Computed values

* In2ScN3 (Immm): PET-OMat-S (machine-learned potential) shear modulus (Hill average) 95.37 GPa, Young's modulus (Hill average) 240.7 GPa, Poisson's ratio (Hill average) 0.262, longitudinal speed of sound in a polycrystal 6.511 km/s, transverse speed of sound in a polycrystal 3.698 km/s, elastic Debye temperature 526.5 K